Calculations on GeO4Si (I-4, tetragonal) with DFT-r2SCAN yield a D_calc of 2.98 g/cm³, an E_hull (compound itself excluded from the hull) of 50 meV/atom and a cohesive energy per atom of 5.69 eV per atom.
Calculations on Sb2Sc3Se(103) (Immm, orthorhombic) with DFT-r2SCAN yield a surface energy of 0.5 J/m^2.
With r²SCAN+rVV10, we obtain for CuGaPd3 (Cmcm, orthorhombic) a V/N of 14 Å3/atom.
With DFT-r2SCAN, we obtain for HoTaO4 (C2/c) a D_calc of 9.37 g/cm³ and an E_hull (compound itself excluded from the hull) of -62 meV/atom.